Calculated properties

The etch step (*Si)Si(OH)3 + H2O(g) + H2O(g) → *SiH + H2O(g) + Si(OH)4(g) (H2O breaking the last Si-Si back bond, with a second H2O as the proton's relay; once the site has reacted with 2 H2O) on Si(100)-(2×1), with one H on each dimer atom (1.18 nm² cell) was studied in HSE06-D3(BJ)//r2SCAN+rVV10 (remark: r2SCAN+rVV10 missed its lab check on barriers; a higher saddle may lie on the way; the saddle may be that of another motion), where its energy barrier from the adsorbed state equals 1.21 eV, its apparent activation barrier relative to the separated reactants equals 0.23 eV and its reverse barrier from the adsorbed products equals 1.89 eV.
An N atom (bonded to 2 C and Hf) of intact adsorbed HfCp(NMe2)3 on clean Cu2O(111) slab (surface coverage 0.81 nm⁻²) was studied in r2SCAN on r2SCAN+rVV10 geometries (remark: another termination may be more stable; the surface is metastable, as it has a lower form; partly dissociated, with a bond stretched by over 18%), where its ground-state Bader charge of N equals -1.27 e, its QTAIM charge of N in the presence of the core hole, including the hole's charge equals -1.20 e and its gain in QTAIM electron population of the adsorbate due to the core hole (exaggerates the charge transfer) equals 0.24.